Computed values

formula & space group & system & theory & remark & result \\
\hline
Bi(CO3)F & P-62m & holes & r2SCAN + SOC & - & Seebeck coefficient at 600 K (doping 1e+18 per cm³) 824 μV/K; Seebeck coefficient at 600 K (doping 1e+19 per cm³) 625 μV/K; Seebeck coefficient at 600 K (doping 1e+20 per cm³) 427 μV/K; Seebeck coefficient at 600 K (doping 1e+21 per cm³) 227 μV/K \\
Cs3AuGe4 (cesium gold germanide) & #59 & n-type conduction & r2SCAN + SOC & The undoped crystal's own electrons and holes change the coefficient by 10 μV/K or more up to 10¹⁸ per cm³ at 900 K, and the second set's often at heavier doping and lower temperature too. Those values hang on the gap, and on giving electrons and holes the same relaxation time. r2SCAN usually makes a gap too narrow. HSE06 gives these bands a gap of 1.24 eV & Seebeck coefficient at 600 K (doping 1e+18 per cm³) -599 μV/K; Seebeck coefficient at 600 K (doping 1e+19 per cm³) -401 μV/K; Seebeck coefficient at 600 K (doping 1e+20 per cm³) -209 μV/K; Seebeck coefficient at 600 K (doping 1e+21 per cm³) -64 μV/K \\
W2Se3S & #187 & mobile holes (h⁺) & r2SCAN + SOC & The undoped crystal's own electrons and holes change the coefficient by 10 μV/K or more up to 10¹⁸ per cm³ at 600 K and up to 10¹⁹ at 900 K, and the second set's often at heavier doping and lower temperature too. Those values, of which some even have their sign reversed, hang on the gap, and on giving electrons and holes the same relaxation time. r2SCAN usually makes a gap too narrow. HSE06 gives these bands a gap of 0.77 eV & Seebeck coefficient at 600 K (doping 1e+18 per cm³) 416 μV/K; Seebeck coefficient at 600 K (doping 1e+19 per cm³) 418 μV/K; Seebeck coefficient at 600 K (doping 1e+20 per cm³) 226 μV/K; Seebeck coefficient at 600 K (doping 1e+21 per cm³) 64 μV/K \\
MgZnSe2 & Pmn21 & holes & r2SCAN + SOC & - & Seebeck coefficient at 600 K (doping 1e+18 per cm³) 638 μV/K; Seebeck coefficient at 600 K (doping 1e+19 per cm³) 440 μV/K; Seebeck coefficient at 600 K (doping 1e+20 per cm³) 248 μV/K; Seebeck coefficient at 600 K (doping 1e+21 per cm³) 95 μV/K \\
Sr4Nb2O9 (strontium niobium oxide) & #176 & mobile holes (h⁺) & r2SCAN + SOC & The holes are so heavy that they may hop rather than move in bands, which the calculation assumes & Seebeck coefficient at 600 K (doping 1e+18 per cm³) 800 μV/K; Seebeck coefficient at 600 K (doping 1e+19 per cm³) 602 μV/K; Seebeck coefficient at 600 K (doping 1e+20 per cm³) 403 μV/K; Seebeck coefficient at 600 K (doping 1e+21 per cm³) 203 μV/K \\
C12H16Br2N2Na2O7S2 & #5 & n-type conduction & HSE06 + SOC & The electrons are so heavy that they may hop rather than move in bands, which the calculation assumes & Seebeck coefficient at 600 K (doping 1e+18 per cm³) -784 μV/K; Seebeck coefficient at 600 K (doping 1e+19 per cm³) -586 μV/K; Seebeck coefficient at 600 K (doping 1e+20 per cm³) -386 μV/K; Seebeck coefficient at 600 K (doping 1e+21 per cm³) -180 μV/K \\
Ag2W2O7 & P-1 & electrons & HSE06 + SOC & - & Seebeck coefficient at 600 K (doping 1e+18 per cm³) -701 μV/K; Seebeck coefficient at 600 K (doping 1e+19 per cm³) -502 μV/K; Seebeck coefficient at 600 K (doping 1e+20 per cm³) -304 μV/K; Seebeck coefficient at 600 K (doping 1e+21 per cm³) -112 μV/K \\
BaErCuS3 & Cmcm & electrons & r2SCAN + SOC & - & Seebeck coefficient at 600 K (doping 1e+18 per cm³) -526 μV/K; Seebeck coefficient at 600 K (doping 1e+19 per cm³) -330 μV/K; Seebeck coefficient at 600 K (doping 1e+20 per cm³) -149 μV/K \\